First-principles data

We ran DFT (r2SCAN) on type-I clathrate Ba4Si23(100) (outermost layer 2 Si, subsurface 4 Si) and found that its work function is 4.14 eV.

When interstitial O in beta-Li3PO4 (Pmn21) is calculated with r²SCAN with HSE06 band edges, the unpaired electrons (charge +1) is 1, the unpaired electrons (charge 0) is 0.00, the unpaired electrons (charge -1) is 1 and the unpaired electrons (charge -2) is 0.00.

When monoclinic Nd1 O6 Sb1 Sr2(010) (P21/c) (outermost layer O, subsurface O and SrO) is calculated with DFT (r2SCAN) (remark: 4f levels left out), the computed gap at face is 2.98 eV.

When the (001) surface of Ba2IrPtIn4 (Amm2) (ending in Ba over 2 In and Ir and, on the other side, ending in Ba over 2 In and Pt) is calculated with DFT (r2SCAN), the mean surface energy is 0.67 J/m² and the mean tensile surface stress averaged over directions is 1.0 N/m.

We ran r²SCAN+rVV10 on rhombohedral Se2 Tl1 Tm1(0001) (R-3m) (outermost layer a half layer of Tl, subsurface Se) (remark: 4f levels left out) and found that its tensile surface stress averaged over directions is 0.3 N/m.

When P on the Si site in tetragonal As4 Be1 Si2 Zn1 (I-4) (site 2d at 0 0.5 0.75, in the growth that favours it most) is calculated with r²SCAN with HSE06 band edges, the formation energy with Fermi level in mid gap is 1.09 eV.

When L12 titanium trialuminide(110) (Pm-3m) (outermost layer a half layer of Al, subsurface TiAl) is calculated with DFT (r2SCAN), the outer atoms move out from slab middle (Al) is -0.07 Å.

We ran r²SCAN+rVV10 with HSE06 band edges on a K vacancy in triclinic Au2 K2 S4 Sn1 (P-1) (site 2i at 0.03 0.26 0.08) (remark: further charges may be stable) and found that its transition level above valence band (0/-1) is 0.58 eV and its transition level below conduction band (0/-1) is 2.09 eV.

We ran DFT (r2SCAN) on hexagonal barium titanium oxide(10-11) (P63/mmc) (outermost layer O (out of BaO3), subsurface Ba, from the bulk band edges) and found that its electron affinity is 2.77 eV. In the lab, BaTiO3 (phase not stated) shows an electron affinity of 3.82 eV (conduction band minimum relative to vacuum).

When orthorhombic Ca1 Cu1 La1 Pt1(100) (Amm2) (outermost layer a half layer of CaPt, subsurface LaCu) is calculated with DFT (r2SCAN), the tensile surface stress averaged over directions is 0.7 N/m.

When trigonal O6 Si1 Sr1 Te1(11-20) (P312) (outermost layer O, subsurface O and O, from the bulk band edges) is calculated with DFT (r2SCAN), the ionization energy is 8.00 eV.

When H in an interstitial position in tetragonal Ga2 Ge1 Mg1 N4 (I-42m) (in the growth that favours it most) is calculated with r²SCAN with HSE06 band edges, the formation energy with Fermi level in mid gap is 1.31 eV.